formula; space group; case; theory; total magnetic moment per atom [Bohr magnetons per atom]
Ba2Mn2OSe2F2; I4/mmm, no. 139; (100) surface plane, d_slab = 6.4 Å; AM05; 0.91
Fe3NiB2; Fmm2; -; PBE; 0.99